| Crystal | Symmetry | Case | Functional | E_surf [J/m^2] |
|---|---|---|---|---|
| cubic AcAlO₃ (310) surface | Pm3̄m | - | DFT (r2SCAN) | 1.8 |
| Pd2In | Pnma | (210) surface | DFT (r2SCAN) | 1.2 |
| tetragonal NdZnGa₃ (100) surface | I4̄m2 | - | DFT (r2SCAN) | 0.9 |
| orthorhombic CaRhBi (210) surface | Pnma | - | r2SCAN+rVV10 | 1.0 |